First-principles data

When BaGa2Ge2 [P-3m1] is calculated with r²SCAN, the unscreened plasma energy of free electrons is 2.39 eV, the least unscreened plasma energy over polarisations is 1.77 eV, the lowest plasmon is 12.37 eV, the sunlight absorbed by an opaque piece is 54 %, the daylight through a 10 nm film is 26 % and the width of hyperbolic range is 0.00 eV.
When triclinic C$_{18}$H$_{22}$N$_{4}$O$_{8}$ [P$\bar{1}$, no. 2] is calculated with r2SCAN+rVV10, the mean Bader basin volume (C) is 9.5 Å³, the mean Bader basin volume (H) is 4.1 Å³, the mean Bader basin volume (O) is 17.0 Å³ and the mean Bader basin volume (N) is 13.2 Å³.
We ran r²SCAN on cubic Nd$_{6}$Pd$_{13}$Zn$_{4}$ [Im$\bar{3}$m, no. 229] and found that its nearest neighbours (Pd–Zn) is 2.63 Å and its nearest neighbours (Nd–Pd) is 2.91 Å.
When monoclinic AgIr$_{4}$S$_{8}$ [C2/m, no. 12] is calculated with r²SCAN, the colour CIELAB (L*) is 66, the colour CIELAB (a*) is 1, the colour CIELAB (b*) is -4 and the colour CIELAB (C*) is 4.
We ran r²SCAN on tetragonal ScRh$_{4}$Sn$_{3}$ [I4/mmm, no. 139] and found that its absorption of a small sphere in water (400 to 700 nm) is 14 μm²/μm³ and its absorption of a small sphere in water (700 to 1350 nm) is 6.5 μm²/μm³.
When triclinic MgCr$_{3}$Am$_{4}$O$_{12}$ [P$\bar{1}$, no. 2] is calculated with HSE06, the calculated gap of one spin is 4.54 eV.
When tetragonal chromium dihydride [I4/mmm, no. 139] is calculated with r²SCAN, the reflectance (450 nm) is 41 %, the reflectance (550 nm) is 46 %, the reflectance (633 nm) is 47 % and the reflectance (650 nm) is 48 %.
When tetragonal Ca$_{2}$Pd$_{4}$Sn$_{3}$Ge [P$\bar{4}$m2, no. 115] is calculated with r²SCAN, the width of hyperbolic range is 0.00 eV and the mean interband ε2 from 800 to 2500 nm is 41.
As measured, LiBO2 (P21/c) has a density of 2.18 g/cm³. We ran r²SCAN on α-lithium metaborate and found that its energy above hull is 16 meV/atom, its cohesive energy is 5.91 eV/atom and its density is 2.24 g/cm³.
When tetragonal Y$_{2}$Pd$_{9}$Sn [P4/mmm, no. 123] is calculated with r²SCAN, the interband ε2 (3 eV) is 17 and the interband ε2 (5 eV) is 9.0.
We ran r²SCAN on orthorhombic Ce$_{2}$HfSe$_{5}$ [Pnma, no. 62] and found that its hole mass (along b) is 6.4 m_e, its hole mass (along c) is 25 m_e and its hole mass (along a) is 32 m_e.
When triclinic GaAtBr [P1, no. 1] is calculated with r2SCAN+rVV10, the mean Bader charge (Ga) is 0.80 e, the mean Bader charge (At) is -0.27 e and the mean Bader charge (Br) is -0.53 e.